formula; symmetry; method; result
La2GeAs; #63; DFT (r2SCAN); "calculated density 6.13 g/cm³; ΔE vs. competing phases 19 meV atom⁻¹; cohesive energy 5.02 eV/atom; N(EF) 0.42 per eV per atom"
Hf2VN3; #12; DFT (r2SCAN); net magnetization 0.33 μB per atom
NbW3B4; #123; DFT (r2SCAN); calculated energy gap 0.00 eV
LiMn(O2)(PO4); #12; r2SCAN+U; "largest atomic magnetic moment 3.13 μ_B; magnetization 0.37 T; magnitude of the spin polarization at the Fermi level 100 %; ferromagnetic stabilization energy relative to the lowest competing magnetic order 6 meV per magnetic atom"
La3EuSb2Te3; P63/mcm; DFT-PBE; E_f -1.36 eV/atom
K2Lu2GeSe5; R3m; hybrid DFT (HSE06); calculated energy gap 2.28 eV
SrFe2Se4; #40; r2SCAN+rVV10; E_f -0.94 eV/atom
iron(II) chromate; #13; r2SCAN+U; "calculated density 4.63 g/cm³; ΔE vs. competing phases 206 meV atom⁻¹"